First-principles data

r2SCAN on HSE06 geometries predicts that the Ni_i–Zn_Si pair in diamond cubic silicon (charge 0, spin 1, about C3v symmetry, nucleus: Ni with 1 Zn at 2.30 Å and 6 Si at 2.48 to 2.59 Å, part of the defect and with the most spin) (remark: transition-metal guests' couplings missed their lab check; the ground state is unsure; much of the isotropic part may be the PAW potential's error; the orbital term is left out, and may be large) has a ⁶¹Ni isotropic hyperfine coupling constant a_iso of 31.3 MHz. r2SCAN on HSE06 geometries gives a Ni_Al center in w-aluminum nitride (charge 0, spin 3/2, about C3v symmetry, nucleus: Ni with 4 N at 1.93 to 1.95 Å, part of the defect and with the most spin) (remark: transition-metal guests' couplings missed their lab check; much of the isotropic part may be the PAW potential's error; the orbital term is left out, and may be large) a ⁶¹Ni isotropic hyperfine coupling constant a_iso of 49.7 MHz. DD-PBE0 on HSE06 geometries predicts that a Ni_B center in c-boron nitride (charge 0, spin 3/2, about Td symmetry, nucleus: Ni with 4 N at 1.79 Å, part of the defect and with the most spin) (remark: transition-metal guests' couplings missed their lab check; much of the isotropic part may be the PAW potential's error; the orbital term is left out, and may be large) has a ⁶¹Ni isotropic hyperfine coupling constant a_iso of 52.6 MHz. DD-PBE0 on HSE06 geometries gives a Ni_Ti center in rutile titanium dioxide in P42/mnm (charge -1, spin 1/2, about C2h symmetry, nucleus: Ni with 6 O at 1.91 to 2.05 Å, part of the defect and with the most spin) (remark: transition-metal guests' couplings missed their lab check; much of the isotropic part may be the PAW potential's error; the orbital term is left out, and may be large) a ⁶¹Ni isotropic hyperfine coupling constant a_iso of 45.4 MHz.